rev-vdW-DF2 gives PtS3SeV in #156 (spins antiparallel between neighbouring (10-10) planes) a density of states within about 0.4 eV of the Fermi energy of 0.487 states/eV per atom, a maximum atom-resolved spin moment of 0.838 μB and an energy relative to the solution obtained from ferromagnetic initial spins of 57.13 meV per V atom.

HSE06 predicts that Al3Nb in #25 (remark: doubtful: it includes the strain energy of another functional's geometry) has a formation energy per atom of -0.31 eV per atom. Experimentally, Al3Nb (I4/mmm) has a formation enthalpy of -28.4 kcal/mol (298 K).

r2SCAN+SOC gives Fe4PtPd2Ni3 in P4mm a magnetic moment per atom of 1.47 μB per atom.

r2SCAN predicts that NiRu5W2 in #38 (-1% (001) biaxial strain) has a cell parameter a of 4.256 angstrom, a b of 5.388 angstrom, a c-axis lattice parameter of 9.428 angstrom, a D_calc of 14.31 g/cm3, a ⟨dNN⟩ of 2.630 angstrom and a shortest Ni–neighbor distance in the first coordination shell of 2.609 angstrom.

r2SCAN predicts that GaPbSiY in #123 has a D_calc of 7.361 g/cm3, a ⟨dNN⟩ of 2.907 angstrom, a cell parameter a of 4.387 angstrom, a c-axis lattice parameter of 9.233 angstrom and an average distance from the Pb site to its 12 nearest neighbors of 3.393 angstrom.

HSE06 predicts that half-Heusler NiSbY (-1.6% (001) biaxial strain) has a calculated bandgap of 0.42 eV.

HSE12 gives CsI6RbSn in #119 a calculated bandgap of 0.91 eV.

PBEsol+DMFT gives 2H-CuAlO2 in P63/mmc a maximum PM-phase persistent d-shell moment of 0.002 μB and an instantaneous d-shell moment (maximum over sites) of 0.363 μB.